We ran r2SCAN+rVV10 on a free-standing (101) film of 5 cation layers cut from tetragonal (P42/nmc) Hf0.5Zr0.5O2 (indexed on a 3.6 × 3.6 × 5.2 Å cell, Hf and Zr in alternate planes, with 3 H2O taken up on each face per 45 Å² cell) (remark: not checked against measurements; it may have no barrier to the lower form; only metastable) and found that its in-plane surface stress τ in the direction of the 7.16 Å cell vector (positive in tension) is 0.11 N/m, its surface stress perpendicular to the 7.16 Å cell edge (tensile positive) is 2.28 N/m and its shear surface stress abs(f<sub>12</sub>) (axis 1 along the 7.16 Å lattice vector) is 0.20 N/m.